At the r²SCAN + T-matrix and Boltzmann transport level, Sb_{Ga} in rhombohedral ZnInGaO4 (indium gallium zinc oxide) (R3m) (ordered host, 1×10²⁰ defects per cm³ in charge state 0) (remark: this method missed its lab check; the real, disordered material conducts heat much less well; rough, as an atom is too loosely held to be harmonic) shows a mean phonon-defect scattering rate τ⁻¹ at 1.5 THz from the mass perturbation VM alone of 0.36 ns⁻¹.
According to HSE06 (partly with r²SCAN force constants) + T-matrix and Boltzmann transport, Al on Zr's site in monoclinic ZrO2 (P21/c) (charge -1, no free-carrier scattering, 1e20 defects/cm³) (remark: the same calculation in r2SCAN missed its lab check on dopants that give free carriers; the host's anharmonic force constants fit less well than usual) has a mean phonon-defect scattering rate τ⁻¹ at 8 THz from the mass perturbation VM alone of 47 ns⁻¹.